First-principles data

1. Zr-Ti-Pd compound ZrTiPd (Cmcm): DFT-LDA (remark: doubtful: it includes the strain energy of another functional's geometry) energy of mixing from Zr2Pd and Ti2Pd in the I4/mmm structure 38.92 meV/atom
2. Zr3TiPd2 (Amm2): LDA (VWN) (remark: doubtful: it includes the strain energy of another functional's geometry) energy of mixing from Zr2Pd and Ti2Pd in the I4/mmm structure 28.19 meV/atom